Calculated properties

Within r2SCAN, monoclinic YMgCo (C2/m) is found to have a N_4d(EF) of Y in states/(eV·Y atom) of 0.78 and a N_3d(EF) of Co in states/(eV·Co atom) of 0.45.

Sr2Cu2CoAlO7 (Ima2) was studied in r2SCAN, where its Neel temperature equals 278 K, its mean-field critical temperature equals 438 K and its magnon bandwidth W equals 362 meV.

tetragonal Mg4NiCu3 (P4/mmm) was studied in r2SCAN, where its shortest Mg–Cu distance equals 2.66 Å and its shortest Mg–Ni distance equals 2.66 Å.

orthorhombic rubidium metavanadate (RbVO3) (Pbcm) was studied in r2SCAN, where its second-order elastic constant C44 equals 19.7 GPa, its second-order elastic constant C55 equals 5.1 GPa and its second-order elastic constant C66 equals 24.3 GPa.